Computed values

AM05 run on RhPt₄CrP (space group #123) finished: net magnetic moment = 0.4 μB/atom
DD-r²SCANH run on SnO2 (space group Fd-3m) finished: theoretical smallest direct gap = 5.048 eV; vs experiment: SnO2 (rutile, P42/mnm): band gap = 3.5 eV
HSE06+D3(BJ) run on β-V2O5 (space group P21/m) finished: theoretical band gap = 2.8 eV; vs experiment: V2O5 (Pmmn): band gap = 2.3 eV
rev-vdW-DF2 run on Sn₄Se₃SC₄N₄F₄ (space group #6), +0.75% biaxial strain in the (001) plane finished: energy relative to the unstrained cell = 0.191 meV/atom, mean in-plane stress, positive in tension = 0.272 GPa
PET-OMAD-S (machine-learned potential) run on BiSn₂Cu₆Sb (space group #187) finished: elastic constant C11 = 78.32 GPa, elastic constant C12 = 128.9 GPa, elastic constant C13 = 64.01 GPa, elastic constant C33 = 125.8 GPa, elastic constant C44 = -3.10 GPa
r²SCAN run on PdCoAs (space group #216) finished: formation energy = -0.1 eV/atom
MACE-MPA-0 (machine-learned potential) run on Hf₆NO (space group #147) finished: shear modulus (Hill average) = 66.53 GPa, Young's modulus (Hill average) = 176.3 GPa, highest zone-centre vibration of the computed cell = 479.9 cm⁻¹, energy relative to the R-3 order = -2.189 meV/atom, Poisson's ratio (Hill average) = 0.325, longitudinal speed of sound in a polycrystal = 4.402 km/s
r²SCAN run on In5B3As5Sb3 (space group R3m) finished: density of states within about 0.4 eV of the Fermi level = 0.175 states/eV per atom
vdW-DF-cx run on Zn₂PbBaO₂S₂ (space group #156) finished: volume = 20 Å³/atom
r²SCAN run on Pt₂RhRu₅ (space group #156) finished: formation energy = 0.0 eV/atom
GGA-PBEsol run on Co₂B (space group #140), -1.2% biaxial strain in the (001) plane finished: strain normal to the (001) plane = 1.384 %
GGA-PBEsol run on BiYMg₂O₆ (space group #146) finished: formation energy = -2.4 eV/atom
r²SCAN run on Cd₄Ni₃ (space group #166) finished: density = 8.238 g/cm³, mean distance to the nearest neighbour = 2.492 Å, lattice constant a = 4.219 Å, lattice constant c = 24.55 Å, mean distance from the Cd site to its first shell of neighbours = 2.746 Å
PET-OMAD-S+D3(BJ) (machine-learned potential) run on tetragonal zircon VBiO₄, +0.75% uniaxial strain along [001] finished: energy relative to the unstrained cell = 0.550 meV/atom, uniaxial stress, positive in tension = 1.637 GPa
PET-OMAD-S+D3(BJ) (machine-learned potential) run on LiCuGa2Se2S2 (space group C2) finished: lowest optical phonon at the zone centre (negative if imaginary) = 66.76 cm⁻¹
r²SCAN+D3(BJ) run on ordered CrS₁.₅Se₀.₅ (space group #156) finished: volume = 17 Å³/atom